{"compound": "bixbyite indium(III) oxide", "space_group": "Ia-3, no. 206", "system": "substitutional Mg on the In site neighboring substitutional N on the O site (MgIn–NO), charge +1, spin 1/2, on the In site with 6 O at a mean 2.19 Å, about C1 symmetry, nucleus: In with 5 O at 2.08 to 2.20 Å, 3.06 Å from the atom with the most spin", "method": "r2SCAN on HSE06 geometries", "quadrupole coupling eQVzz/h of ¹¹⁵In [MHz]": -111, "net spin on the atom (in its Voronoi cell) [electrons]": 0.002}